DFT results

## Si(100)-(2×1), with one H on each dimer atom, etch step (*Si)2(*SiH)SiH + NF2(g) → (*Si)2(*SiH)Si• + NHF2(g) (NF2• taking H), 1.18 nm² cell
HSE06-D3(BJ)//r2SCAN+rVV10 results
remark: its k-points omit Γ, so the gap may be too wide
E_LUMO − E_vac of the slab (after the step, any gaseous product desorbed): -3.81 eV